DFT results

r2SCAN run on bcc Mo(110) / AlAu2-terminated P21/m AuAl(101) junction, stacking from bottom to top, 13:3 coincidence cell, strain ≤ 1.7%, close-packed rows rotated by 6° from one crystal to the next (remark: an idealized interface; a layer is distorted or partly rebuilt; a lower structure may exist) finished: net sheet charge density of the lower Mo (Bader partitioning) = 0.2 e/nm², areal net Bader charge of the upper AuAl = -0.2 e/nm²